Computed values

When NaAgPbSnCl6 (R3) is calculated with DFT-PBEsol, the static dielectric constant is 20.8.
We ran GFN1-xTB (tight binding) on WC-type ZrSe (P-6m2, No. 187) and found that its DOS within ~0.2 eV of E_F is 2.150 states/eV per atom and its mean Fermi velocity ⟨v_F⟩ is 0.555 10⁵ m/s.
We ran HSE06+D3(BJ) on HfZrSe2Te2 (P-3m1, No. 164) (-0.5% biaxial strain in the (0001) plane) and found that its DOS within ~0.2 eV of E_F is 0.180 states/eV per atom, its energy difference ΔE with respect to the unstrained lattice is 0.436 meV per atom and its average in-plane stress (tensile positive) is -0.632 GPa.
We ran hybrid DFT (HSE06) on MoW2N3 (molybdenum tungsten nitride) (R32, No. 155) and found that its bulk elastic modulus is 414 GPa.
We ran PET-OMat-S+D3(BJ) (machine-learned potential) on In3GaAlSb5 (indium gallium aluminum antimonide) (Cm, No. 8) and found that its Debye temperature (elastic) is 203.9 K.
When SrSnO3 (strontium tin oxide) (Cmcm, No. 63) is calculated with DFT (r2SCAN), the Debye temperature (elastic) is 495.5 K.
When MgV2Te4 (magnesium vanadium telluride) (C2/m, No. 12) is calculated with DFT (LDA), the net spin moment is 0.57 μB/atom.
When Ni4Sn5Ge3 (P-43m) (+0.8% uniaxial strain along [001]) is calculated with DFT (r2SCAN) (remark: doubtful), the DOS within ~0.4 eV of E_F is 0.342 states/eV per atom.